Calculated properties

With DD-PBE0 on HSE06 geometries, we obtain for a complex of Y at the Hf position and F at the O position in HZO (HfZrO4) [#7] (polar orthorhombic phase, Hf and Zr in alternate (001) planes, charge +1, spin 1/2, on the O site with 2 Hf and 1 Zr at a mean 2.11 Å, about C1 symmetry, nucleus: Zr with 7 O at 2.09 to 2.26 Å, 2.12 Å from the atom with the most spin) (remark: a lower, rearranged state exists) a net spin on the atom (in its Voronoi cell) of -0.009 electrons.

Calculations on a complex of an interstitial F atom and Nb at the Hf position in monoclinic hafnium dioxide (charge -1, spin 1/2, about C1 symmetry, nucleus: F with 2 Hf at 2.14 to 2.25 Å, 4 O at 2.26 to 2.46 Å and 1 Nb at 2.50 Å, part of the defect, 2.5 Å from the atom with the most spin) with r2SCAN on HSE06 geometries yield a net spin on the atom (in its Voronoi cell) of 0.011 electrons.

Calculations on a complex of an O-site vacancy and La at the Zr position in monoclinic zirconium oxide [#14] (charge -2, spin 1/2, on the O site with 3 Zr at a mean 2.09 Å, about C1 symmetry, nucleus: Zr with 7 O at 2.11 to 2.26 Å, 3.27 Å from the atom with the most spin) with PBEsol on HSE06 geometries yield a net spin on the atom (in its Voronoi cell) of 0.118 electrons.

Calculations on a complex of an interstitial Co atom and a substitutional Zn dopant in silicon-I (charge 0, spin 1/2, about Cs symmetry, nucleus: Co with 1 Zn at 2.40 Å and 9 Si at 2.46 to 2.84 Å, part of the defect and with the most spin) with DD-PBE0 on HSE06 geometries (remark: the ground state is unsure; may be spin-contaminated) yield a net spin on the atom (in its Voronoi cell) of 1.388 electrons.